DFT results

HSE06 gives In4AlGaAs2Sb4 (C222) (remark: doubtful: it includes the strain energy of another functional's geometry) a mixing energy relative to In₂AlAsSb₂ and In₂GaAsSb₂ in the F222 structure of -0.213 meV/atom.